formula; space group; method; volume [Å³/atom]
Ac5Sb4F3; C2; r2SCAN+rVV10; 30.7
MgNiIn4Al4F30; P-1; r2SCAN+rVV10; 11.7